formula, case, theory, remark, surface energy [J/m²]
rock salt TiN(110) surface, thickness t = 7.5 Å, LDA, -, 3.37
wurtzite CdTe(10-10) surface, thickness t = 16.2 Å, LDA, doubtful: it includes the strain energy of another functional's geometry, 0.30